SevenNet-l3i5 (machine-learned potential) run on γ-TiCu (100) (space group P4/nmm), 6.2 Å film finished: E_surf = 1.86 J m-2